First-principles data

Mg4Zn3O7 in #166 by DFT (PBEsol) -> lattice constant a 2.997 Å, lattice constant c 51.38 Å
Zr2Ir2NiCuAl2 in P-4m2, neutral Ir-on-Al antisite, 32-atom cell by N12 -> density of states within about 0.4 eV of the Fermi level 0.602 states/eV per atom
pyrite-type plumbic oxide, Rh_Pb center, substituted fraction x = 1/8 by r2SCAN meta-GGA -> substitution energy 0.94 eV
Cd2Hg3Zn3S8 in #81, Bi_Zn center (site 1 of 2), substituted fraction x = 1/6 by r2SCAN meta-GGA -> substitution energy 2.91 eV
fergusonite YNbO4 in C2/c, Pb substituting for Nb, 1 in 4 by DFT (PBEsol) -> substitution energy 8.84 eV
Cr2CuAgSbS6 in C2 by r2SCAN meta-GGA -> formation energy -0.59 eV/atom
NaCaCrH6 in #216, neutral V_Ca center, 36-atom simulation cell, with respect to the elemental phases by DFT-LDA (remark: doubtful: it includes the strain energy of another functional's geometry) -> formation energy 5.45 eV
Y2PtZn3 in Pmm2, Cd substituting for Zn (next to 2 Pt and 1 Zn), 1 in 24 by r2SCAN meta-GGA -> lattice constant a 3.597 Å, lattice constant b 4.406 Å, lattice constant c 7.617 Å, mean distance from the doped site to its 3 nearest neighbours 2.673 Å, change in volume per atom 0.668 %